DFT results

compound & space group & system & functional & remark & formation enthalpy [eV] & observed \\
\hline
InAlN2 & Cm & neutral N vacancy (site 1 of 6), 36-atom cell, from the pure elements & MACE-MPA-0 (machine-learned potential) & - & 1.3 & - \\
ThIr2Si2 & P4/nmm & neutral B interstitial, 30-atom cell, from the pure elements & DFT-r2SCAN & - & 1.7 & - \\
monoclinic Si6C5Ge & Cm & neutral Cu in an interstitial position (Cu_i), 24-atom cell, from the pure elements & DFT-PBEsol & doubtful: it includes the strain energy of another functional's geometry & 3.1 & - \\
cubic TiCo4Al & F-43m & neutral antisite Co on the Al sublattice (Co_Al), 24-atom cell, from the pure elements & DFT-PBEsol & doubtful: the cells may be in different spin or electronic states, so their differences needn't come from the stated change & 1.3 & - \\
KBiF6 & Ia-3 & neutral K vacancy, 32-atom cell, from the pure elements & DFT-PBE & - & 7.8 & - \\
ZrPtSi2 & Pmc21 & neutral Zr vacancy, 32-atom cell, from the pure elements & DFT-PBEsol & - & 2.4 & - \\
trigonal TiSTe & P3m1 & neutral antisite Te on the Ti sublattice (Te_Ti), 27-atom cell, from the pure elements & PET-OMat-S (machine-learned potential) & doubtful: it includes the strain energy of another functional's geometry & 4.7 & - \\
W & Im-3m & neutral W vacancy, 32-atom cell, from the pure elements & DFT-PBE & - & 3.4 & W (Im-3m): vacancy formation energy = 4 eV (positron annihilation) \\
trigonal Cd3Hg3Se2Te4 & P3m1 & neutral Hg vacancy (V_Hg) (site 1 of 3), 36-atom cell, from the pure elements & SevenNet-0 (machine-learned potential) & - & 1.0 & - \\
TaNb3N4 & Cm & neutral N vacancy (next to 4 Nb and 2 Ta), 24-atom cell, from the pure elements & PET-MAD-S 1.6 (machine-learned potential) & - & 3.5 & - \\
V2AlC MAX phase & P63/mmc & neutral V vacancy, 32-atom cell, from the pure elements & DFT-PBE & doubtful: it includes the strain energy of another functional's geometry & 3.7 & - \\
tetragonal Sr2TiNbO6 & P4/mmm & neutral C in an interstitial position (C_i), 30-atom cell, from the pure elements & DFT-PBEsol & - & 4.3 & - \\
Zn3S2Se & Cm & neutral S vacancy (site 1 of 2), under +1.2% of biaxial strain in the (11-20) plane ({110} on the underlying cubic axes), 24-atom cell, from the pure elements & PET-OMAD-S+D3(BJ) (machine-learned potential) & - & 4.1 & - \\
tetragonal Pd5CdAs & P4/mmm & neutral Cd self-interstitial (Cd_i), 28-atom cell, from the pure elements & DFT (LDA) & doubtful: it includes the strain energy of another functional's geometry & -0.4 & - \\
monoclinic Pb2TeO5 & C2/c & neutral antisite Te on the Pb sublattice (Te_Pb), 32-atom cell, from the pure elements & DFT-PBE & doubtful: it includes the strain energy of another functional's geometry & 2.3 & - \\
fcc potassium metal & - & neutral vacancy (V_K), 27-atom cell, from the pure elements & PBE+D3(BJ) & doubtful: it includes the strain energy of another functional's geometry & 0.4 & K (bcc, Im-3m): vacancy formation energy = 0.34 eV \\